{"formula": "SbO₅P", "sg": "C2/c", "xc": "DFT-r2SCAN", "electron DOS effective mass [mₑ]": 0.64, "effective density of states in the conduction band at room temperature [cm⁻³]": 1.3e+19, "energy offset of the second conduction band from the first [eV]": 2.45, "hole effective mass mp* [mₑ]": 4.7, "density-of-states mass md* for holes [mₑ]": 5.6, "effective DOS Nv (T = 300 K) [cm⁻³]": 3.3e+20}
{"formula": "IrRh₆Sc", "sg": "Fm-3m", "xc": "DFT-r2SCAN", "remark": "metallic, and in good metals electrons carry most of the heat", "κe (Wiedemann–Franz, 300 K) [W/mK]": 84, "ratio of bulk to shear moduli (K/G)": 1.79, "longitudinal wave speed cL [km s⁻¹]": 6.00, "S-wave velocity VS [km s⁻¹]": 3.40, "vm [km s⁻¹]": 3.78, "Debye temperature TD [K]": 464, "minimal lattice thermal conductivity (k_min) [W/mK]": 1.2}
{"formula": "inverse perovskite InLu₃N", "xc": "DFT-r2SCAN", "second-order elastic constant C11 [GPa]": 213, "second-order elastic constant C12 [GPa]": 48.9, "second-order elastic constant C44 [GPa]": 77.9}
{"formula": "Ti3V2O9", "sg": "C2/c", "xc": "r2SCAN+U", "mean Bader atomic volume of titanium [Å³]": 6.8, "mean Bader atomic volume of vanadium [Å³]": 8.0, "mean Bader atomic volume of oxygen [Å³]": 12.1}
{"formula": "C16H12CdN10S2", "sg": "P-1", "xc": "r2SCAN+rVV10", "second-order elastic constant C44 [GPa]": 13.2, "second-order elastic constant C55 [GPa]": 6.7, "second-order elastic constant C66 [GPa]": 4.8, "second-order elastic constant C14 [GPa]": 1.4, "second-order elastic constant C15 [GPa]": 0.0, "second-order elastic constant C16 [GPa]": -4.8}
{"formula": "VTl₂I₂Br₄", "sg": "Immm", "xc": "r2SCAN+U+rVV10", "net magnetization [μB per atom]": 0.0}
{"formula": "MgAl2SiN4", "sg": "I-42m", "xc": "DFT-r2SCAN", "second-order elastic constant C11 [GPa]": 314, "second-order elastic constant C12 [GPa]": 132, "second-order elastic constant C13 [GPa]": 166, "second-order elastic constant C33 [GPa]": 260, "second-order elastic constant C44 [GPa]": 191, "second-order elastic constant C66 [GPa]": 159}
{"formula": "Ga₇ZnAg₄", "sg": "P-3m1", "xc": "DFT-r2SCAN", "reflectance (λ = 450 nm) [%]": 80, "reflectance (λ = 550 nm) [%]": 81, "reflectance (λ = 633 nm) [%]": 82, "reflectance (λ = 650 nm) [%]": 82}
{"formula": "C₂₄H₂₈Nd₂O₂₆", "sg": "P-1", "xc": "DFT-HSE06", "remark": "4f levels left out", "calculated band gap [eV]": 2.9}
{"formula": "SnCo₂LaSb", "sg": "P4/nmm", "case": "119Sn Mössbauer spectroscopy", "xc": "DFT-r2SCAN", "Sn IS vs. CaSnO₃ or SnO₂ [mm/s]": 1.71, "electric quadrupole splitting at the tin nucleus [mm/s]": 0.89, "Vzz(Sn) [×10²¹ V/m²]": -10.7, "Sn-site field-gradient asymmetry parameter": 0.00}
{"formula": "SbAs₃Se₆", "sg": "P2₁/m", "xc": "r2SCAN+rVV10", "second-order elastic constant C46 [GPa]": 8.8}
{"formula": "PrErS3", "sg": "P21/m", "xc": "DFT-r2SCAN", "conduction-band effective mass [mₑ]": 0.46}